Simulation summary

[HSEsol] Ba2ScO3F in P4/nmm: theoretical smallest direct gap = 5.182 eV, hole mass (harmonic mean over directions) = 2.231 m_e
[PBEsol] Z-phase TaCrN in P4/nmm: elastic constant C33 = 557.4 GPa, elastic constant C44 = 137.7 GPa, Poisson's ratio (Hill average) = 0.257, longitudinal speed of sound in a polycrystal = 6.765 km/s, transverse speed of sound in a polycrystal = 3.871 km/s, elastic Debye temperature = 578.2 K
[PET-OMAD-S (machine-learned potential)] InGa3AlP5 in R3m: bulk modulus = 75 GPa
[PBEsol] AgSnSb in F-43m: formation energy = 0.03 eV per atom
[HSE12s] alpha-NSe, under 2 GPa: theoretical smallest direct gap = 2.564 eV
[PET-MAD-S 1.6 (machine-learned potential)] InGeSb in P63mc (remark: without LO-TO splitting): highest zone-center phonon frequency = 175 cm⁻¹
[WC] MgCdSeS in P1: formation energy = -0.94 eV per atom
[PBEsol] Mg6LaHf in P4/mmm: resistivity at 300 K = 31.3 μΩ cm
[BEEF-vdW] Ag2HgSnS3Se in Cm: formation energy = -0.24 eV per atom
[r²SCAN+rVV10] RuSF in P3m1 (remark: without LO-TO splitting): highest zone-center phonon frequency = 413 cm⁻¹
[SevenNet-0 (machine-learned potential)] Rh3Sb in P63/mmc: lowest optical phonon at the zone centre (negative if imaginary) = -60.79 cm⁻¹
[HSE06] MAX-phase Mo2GaC, -1% isotropic strain within the (0001) plane: lowest optical phonon at the zone centre (negative if imaginary) = 80.05 cm⁻¹
[HSE06] Mo2Si in I4/mcm: density of states within about 0.4 eV of the Fermi level = 0.554 states/eV per atom, highest zone-centre vibration of the computed cell = 474.9 cm⁻¹
[r²SCAN+D3(BJ)] Ti2Sn3S10 in P-3m1: mean electron effective mass = 1.04 electron masses
[PET-OMAD-S (machine-learned potential)] Ta3Ru in Fm-3m: formation energy = -0.20 eV per atom
[r²SCAN] HfZr3O8 in I-42m: lattice constant a = 5.084 Å, lattice constant c = 10.44 Å, density = 7.137 g/cm³, mean distance to the nearest neighbour = 2.067 Å